* a free-standing (10-10) film of 6 cation layers cut from wurtzite (P63mc) AlN, 3×2 cell, bare, doped with 1 La for Al per 92 Å² cell, dopants in the second cation layer: r2SCAN+rVV10 (remark: not checked against measurements) mean change on doping in the bond vectors of cation layer 1, counted from the face near the dopants 0.23 Å, mean change on doping in the bond vectors of cation layer 2, counted from the face near the dopants 0.12 Å, mean change on doping in the bond vectors of cation layer 3, counted from the face near the dopants 0.03 Å, mean change on doping in the bond vectors of cation layer 4, counted from the face near the dopants 0.01 Å, mean change on doping in the bond vectors of cation layer 5, counted from the face near the dopants 0.00 Å, mean change on doping in the bond vectors of cation layer 6, counted from the face near the dopants 0.00 Å
* substrate-free ZrO2 film with a thickness of 6 cation layers, cut parallel to the (010) plane of the polar Pca21 crystal, polar axis c, bare 2×1 supercell (54 Å²), 1 Al_Zr and 1 H_i in the second cation layer: r2SCAN+rVV10 (remark: not checked against measurements) mean change on doping in the bond vectors of cation layer 1, counted from the face near the dopants 0.25 Å, mean change on doping in the bond vectors of cation layer 2, counted from the face near the dopants 0.35 Å, mean change on doping in the bond vectors of cation layer 3, counted from the face near the dopants 0.15 Å, mean change on doping in the bond vectors of cation layer 4, counted from the face near the dopants 0.06 Å, mean change on doping in the bond vectors of cation layer 5, counted from the face near the dopants 0.03 Å, mean change on doping in the bond vectors of cation layer 6, counted from the face near the dopants 0.01 Å
* substrate-free film of 7 cation planes cut parallel to (100) from a halite-type MgO crystal (Fm-3m), 3×3 lateral cell (79 Å²), no adsorbates, 1 substitutional Sr at Mg sites, dopants in cation layer 1 from the surface: r2SCAN+rVV10 (remark: not checked against measurements) mean change on doping in the bond vectors of cation layer 1, counted from the face near the dopants 0.16 Å, mean change on doping in the bond vectors of cation layer 2, counted from the face near the dopants 0.04 Å, mean change on doping in the bond vectors of cation layer 3, counted from the face near the dopants 0.01 Å, mean change on doping in the bond vectors of cation layer 4, counted from the face near the dopants 0.00 Å, mean change on doping in the bond vectors of cation layer 5, counted from the face near the dopants 0.00 Å, mean change on doping in the bond vectors of cation layer 6, counted from the face near the dopants 0.00 Å
* a free-standing (101) film of 6 cation layers cut from tetragonal (P42/nmc) Hf0.5Zr0.5O2, indexed on a 3.6 × 3.6 × 5.2 Å cell, Hf and Zr in alternate planes, bare, doped with 1 Be for Hf and 1 O vacancy per 45 Å² cell, dopants in the middle layers: r2SCAN+rVV10 (remark: not checked against measurements; the doped film is only metastable) average bond-vector distortion on doping, cation layer 1 from the surface, two-face average 0.21 Å, average bond-vector distortion on doping, cation layer 2 from the surface, two-face average 0.21 Å, average bond-vector distortion on doping, cation layer 3 from the surface, two-face average 0.36 Å
* substrate-free cubic CeO2 film (Fm-3m fluorite phase, (111) orientation, 6 cation layers), bare 1×2 supercell of 102 Å² with 2 Y substituting for Ce and 1 O vacancy, dopants in cation layer 2 from the surface: r2SCAN+rVV10 (remark: not checked against measurements) mean change on doping in the bond vectors of cation layer 1, counted from the face near the dopants 0.25 Å, mean change on doping in the bond vectors of cation layer 2, counted from the face near the dopants 0.13 Å, mean change on doping in the bond vectors of cation layer 3, counted from the face near the dopants 0.03 Å, mean change on doping in the bond vectors of cation layer 4, counted from the face near the dopants 0.01 Å, mean change on doping in the bond vectors of cation layer 5, counted from the face near the dopants 0.00 Å, mean change on doping in the bond vectors of cation layer 6, counted from the face near the dopants 0.00 Å
* a free-standing (-111) film of 6 cation layers cut from monoclinic (P21/c) Hf0.5Zr0.5O2, Hf and Zr in alternate planes, 2×1 cell, bare, doped with 1 Si for Hf per 88 Å² cell, dopants in the middle layers: r2SCAN+rVV10 (remark: not checked against measurements) average bond-vector distortion on doping, cation layer 1 from the surface, two-face average 0.04 Å, average bond-vector distortion on doping, cation layer 2 from the surface, two-face average 0.07 Å, average bond-vector distortion on doping, cation layer 3 from the surface, two-face average 0.15 Å
* vacuum-separated Hf0.5Zr0.5O2 (111) slab containing 6 cation layers and constructed from the monoclinic structure (space group P21/c), Hf/Zr alternating planes, bare surfaces, 2 Gd_Hf and 1 V_O per 49 Å² cell, dopants in the central layers: r2SCAN+rVV10 (remark: not checked against measurements) average bond-vector distortion on doping, cation layer 1 from the surface, two-face average 0.06 Å, average bond-vector distortion on doping, cation layer 2 from the surface, two-face average 0.11 Å, average bond-vector distortion on doping, cation layer 3 from the surface, two-face average 0.31 Å
* substrate-free Hf0.5Zr0.5O2 film with a thickness of 6 cation layers, cut parallel to the (100) plane of the polar Pca21 crystal, c as polar axis, alternating Hf and Zr planes, 1×2 cell, no passivation, 2 Y for Hf with 1 O vacancy per cell of 51 Å², dopants in the top cation layer at the face lower in vacuum level before doping: r2SCAN+rVV10 (remark: not checked against measurements; the doped film is only metastable) mean bond-vector displacement upon doping in cation plane 1, counted from the undoped film's higher-vacuum-level face 0.01 Å, mean bond-vector displacement upon doping in cation plane 2, counted from the undoped film's higher-vacuum-level face 0.02 Å, mean bond-vector displacement upon doping in cation plane 3, counted from the undoped film's higher-vacuum-level face 0.04 Å, mean bond-vector displacement upon doping in cation plane 4, counted from the undoped film's higher-vacuum-level face 0.14 Å, mean bond-vector displacement upon doping in cation plane 5, counted from the undoped film's higher-vacuum-level face 0.40 Å, mean bond-vector displacement upon doping in cation plane 6, counted from the undoped film's higher-vacuum-level face 0.80 Å